Simulation summary

r2SCAN+rVV10 predicts that IrTe6Br3 in R-3c has a density-of-states mass of conduction electrons of 1.1 mₑ, a conduction band effective density of states Nc at room temperature of 2.7e+19 cm^-3, an energy difference between the first and second conduction bands of 0.12 eV, a hole mass of 1.0 mₑ, a hole DOS mass mdh of 1.6 mₑ and a Nv at room temperature of 5.2e+19 cm^-3.

r2SCAN gives TbDyO2Se in P3m1 a density-of-states mass of conduction electrons of 0.99 mₑ, a conduction band effective density of states Nc at room temperature of 2.5e+19 cm^-3, an energy difference between the first and second conduction bands of 2.26 eV, a hole mass of 0.76 mₑ, a hole DOS mass mdh of 1.9 mₑ and a Nv at room temperature of 6.8e+19 cm^-3.

r2SCAN gives La4FeOS6 in P6_3mc a density-of-states mass of conduction electrons of 6.0 mₑ, a conduction band effective density of states Nc at room temperature of 3.7e+20 cm^-3, an energy distance to the next-lowest conduction band with the same spin orientation of 0.00 eV, an energy offset to the CBM of the other spin channel of 1.54 eV, a hole mass of 23 mₑ and a hole DOS mass mdh of 10 mₑ.

r2SCAN+rVV10 gives C16H14Cl2N2O2 in P-1 a density-of-states mass of conduction electrons of 3.9 mₑ, a conduction band effective density of states Nc at room temperature of 1.9e+20 cm^-3, an energy difference between the first and second conduction bands of 1.39 eV, a hole mass of 9.3 mₑ, a hole DOS mass mdh of 13 mₑ and a Nv at room temperature of 1.2e+21 cm^-3.

r2SCAN+rVV10 gives C6H8N4O6S2 in C2/c a density-of-states mass of conduction electrons of 7.4 mₑ, a conduction band effective density of states Nc at room temperature of 5.1e+20 cm^-3, an energy difference between the first and second conduction bands of 0.00 eV, a hole mass of 3.8 mₑ, a hole DOS mass mdh of 11 mₑ and a Nv at room temperature of 8.7e+20 cm^-3.

r2SCAN+rVV10 predicts that CaC2O4N4H6 in P2_1/c has a density-of-states mass of conduction electrons of 1.3 mₑ, a conduction band effective density of states Nc at room temperature of 3.5e+19 cm^-3, an energy difference between the first and second conduction bands of 0.19 eV, a hole mass of 5.0 mₑ, a hole DOS mass mdh of 4.3 mₑ and a Nv at room temperature of 2.3e+20 cm^-3.

r2SCAN+rVV10 predicts that K3Ce2InS6 in C2/m has a density-of-states mass of conduction electrons of 2.4 mₑ, a conduction band effective density of states Nc at room temperature of 9e+19 cm^-3, an energy distance to the next-lowest conduction band with the same spin orientation of 0.64 eV, a hole DOS mass mdh of 35 mₑ, a Nv at room temperature of 5.1e+21 cm^-3 and a ΔE to next VB (same spin) of 2.08 eV.

r2SCAN+rVV10 gives SnS in P4/nmm a density-of-states mass of conduction electrons of 0.77 mₑ, a conduction band effective density of states Nc at room temperature of 1.7e+19 cm^-3, an energy difference between the first and second conduction bands of 2.80 eV, a hole mass of 0.61 mₑ, a hole DOS mass mdh of 1.1 mₑ and a Nv at room temperature of 3e+19 cm^-3. Experimentally, SnS (orthorhombic, Pnma) has a hole mass of 0.95 m_e (density-of-states).

r2SCAN+U predicts that RbMnHP3O10 in C2 has a density-of-states mass of conduction electrons of 1.5 mₑ, a conduction band effective density of states Nc at room temperature of 4.5e+19 cm^-3, an energy distance to the next-lowest conduction band with the same spin orientation of 0.87 eV, an energy offset to the CBM of the other spin channel of 2.51 eV, a hole mass of 4.5 mₑ and a hole DOS mass mdh of 2.6 mₑ.

r2SCAN gives Ca2LuBiO6 in P21/c a density-of-states mass of conduction electrons of 0.73 mₑ, a conduction band effective density of states Nc at room temperature of 1.6e+19 cm^-3, an energy difference between the first and second conduction bands of 0.09 eV, a hole mass of 3.3 mₑ, a hole DOS mass mdh of 5.8 mₑ and a Nv at room temperature of 3.5e+20 cm^-3.

r2SCAN gives ScPuO4 in R-3m a density-of-states mass of conduction electrons of 5.5 mₑ, a conduction band effective density of states Nc at room temperature of 3.3e+20 cm^-3, an energy distance to the next-lowest conduction band with the same spin orientation of 0.08 eV, an energy offset to the CBM of the other spin channel of 0.88 eV, a hole mass of 2.3 mₑ and a hole DOS mass mdh of 2.5 mₑ.

r2SCAN+U gives Mg3Co2O7 in Cmc21 a density-of-states mass of conduction electrons of 1.3 mₑ, a conduction band effective density of states Nc at room temperature of 3.7e+19 cm^-3, an energy distance to the next-lowest conduction band with the same spin orientation of 0.13 eV, an energy offset to the CBM of the other spin channel of 0.82 eV, a hole mass of 5.6 mₑ and a hole DOS mass mdh of 6.1 mₑ.